Computed values

PET-MAD-S 1.6 (machine-learned potential) run on Sc2Ru4GaIn [P4/mmm] (remark: without LO-TO splitting) finished: highest-frequency Γ mode without LO–TO splitting = 271 cm^-1
PBEsol run on Sc5Co4Pb [P4/mmm] (remark: without LO-TO splitting) finished: highest-frequency Γ mode without LO–TO splitting = 309 cm^-1
SevenNet-l3i5 (machine-learned potential) run on Pt3Cu5 [Cmmm] (remark: without LO-TO splitting) finished: highest-frequency Γ mode without LO–TO splitting = 224 cm^-1
r2SCAN+D3(BJ) run on C2H2N6O4 [P2_1/c], P = 3 GPa (remark: without LO-TO splitting) finished: highest-frequency Γ mode without LO–TO splitting = 3212 cm^-1
PBEsol run on ScPt2Zn [P4/mmm] (remark: without LO-TO splitting) finished: highest-frequency Γ mode without LO–TO splitting = 297 cm^-1
r2SCAN+rVV10 run on CuCoSe2 [P-4m2] (remark: not the ground state; doubtful; without LO-TO splitting) finished: highest-frequency Γ mode without LO–TO splitting = 248 cm^-1
GFN1-xTB (tight binding) run on Nb8Cd [I4/mmm] (remark: without LO-TO splitting) finished: highest-frequency Γ mode without LO–TO splitting = 250 cm^-1
MACE-MPA-0 (machine-learned potential) run on Mg4Pt2GaGe [P-6m2] (remark: without LO-TO splitting) finished: highest-frequency Γ mode without LO–TO splitting = 316 cm^-1
MACE-MPA-0 (machine-learned potential) run on RuBi2AlO6 [R-3] (remark: without LO-TO splitting) finished: highest-frequency Γ mode without LO–TO splitting = 578 cm^-1
MACE-MPA-0 (machine-learned potential) run on ScGaO3 [R-3], on the lattice of ScAlO3 (remark: without LO-TO splitting) finished: highest-frequency Γ mode without LO–TO splitting = 760 cm^-1
PET-OMat-S (machine-learned potential) run on CsCN [R3m] (remark: without LO-TO splitting) finished: highest-frequency Γ mode without LO–TO splitting = 2095 cm^-1
PET-OMat-S (machine-learned potential) run on Ti5Pt [C2/m] (remark: without LO-TO splitting) finished: highest-frequency Γ mode without LO–TO splitting = 272 cm^-1
PBEsol run on Mo2WN [P6_3/mmc] (remark: without LO-TO splitting) finished: highest-frequency Γ mode without LO–TO splitting = 629 cm^-1
PET-OMat-S (machine-learned potential) run on MgHg7S4Se4 [P3m1] (remark: without LO-TO splitting) finished: highest-frequency Γ mode without LO–TO splitting = 280 cm^-1
PET-OMAD-S (machine-learned potential) run on K2CdSnBr6 [R3] (remark: without LO-TO splitting) finished: highest-frequency Γ mode without LO–TO splitting = 155 cm^-1
PBEsol run on Y3Tl [Pm-3m], (111) plane strained biaxially by +1.5% (remark: without LO-TO splitting) finished: highest-frequency Γ mode without LO–TO splitting = 171 cm^-1
MACE-MPA-0 (machine-learned potential) run on CuZr [Pm-3m], +1.5% uniaxial strain along [111] (remark: without LO-TO splitting) finished: highest-frequency Γ mode without LO–TO splitting = 134 cm^-1
PET-OMat-S (machine-learned potential) run on CsSbTe2 [R3m] (remark: without LO-TO splitting) finished: highest-frequency Γ mode without LO–TO splitting = 142 cm^-1
PET-MAD-S 1.6+D3(BJ) (machine-learned potential) run on Br3F [Cmc21] (remark: without LO-TO splitting) finished: highest-frequency Γ mode without LO–TO splitting = 460 cm^-1
rVV10 run on Zn2HgP6F6 [C2/m] (remark: without LO-TO splitting) finished: highest-frequency Γ mode without LO–TO splitting = 516 cm^-1
r2SCAN run on CaN6 [P21/m] (remark: without LO-TO splitting) finished: highest-frequency Γ mode without LO–TO splitting = 2334 cm^-1
PET-OMat-S (machine-learned potential) run on HfNiGe [P-62m] (remark: without LO-TO splitting) finished: highest-frequency Γ mode without LO–TO splitting = 253 cm^-1
PBEsol run on Pb3P4 [P-43m] (remark: without LO-TO splitting) finished: highest-frequency Γ mode without LO–TO splitting = 262 cm^-1
HSE12s run on NbCo3B2 [P6/mmm] (remark: without LO-TO splitting) finished: highest-frequency Γ mode without LO–TO splitting = 733 cm^-1